DFT results

DD-PBE0 on HSE06 geometries predicts that the C_N–Si_B complex in h-BN (P6_3/mmc) (at the measured lattice, charge +1, spin 1/2, about Cs symmetry, nucleus: B with 2 N at 1.43 to 1.44 Å and 1 C at 1.51 Å, 1.51 Å from the atom with the most spin, mean of 2 alike) has an isotropic ¹¹B hyperfine coupling a of -20.3 MHz, an axial ¹¹B hyperfine coupling b (A∥ = a + 2b) of 2.32 MHz, a quadrupole coupling eQVzz/h of ¹¹B of 4.08 MHz and a net spin on the atom (in its Voronoi cell) of 0.026 electrons.